Simulation summary

When a Ga atom (bonded to 5 O; 3.94 Å from the defect) at an O vacancy (charge 0; the missing O was bonded to 3 Ga; nearest metals Ga at 1.3 Å, Ga at 1.7 Å, Ga at 2.4 Å, Ga at 3.3 Å and Ga at 3.7 Å) in amorphous Ga2O3 is calculated with r2SCAN meta-GGA (remark: such values missed their lab check; a learned potential made the glass), the NQCC C_Q for Ga-71 is -7.7 MHz and the electric-field-gradient (EFG) asymmetry η is 0.59. When the fcc Cu(111) / B20 RhSi(001) junction (listed from the bottom up, matched at 15:4 surface cells, strained by up to 2.4%, each crystal's close-packed rows turned from the last one's by 6°) is calculated with r2SCAN meta-GGA (remark: an idealized interface), the d_int between the lower Cu and the upper RhSi is 2.41 angstrom, the interfacial Cu-Si bond length (shortest), lower Cu and upper RhSi is 2.29 angstrom and the interfacial Cu-Rh bond length (shortest), lower Cu and upper RhSi is 2.38 angstrom.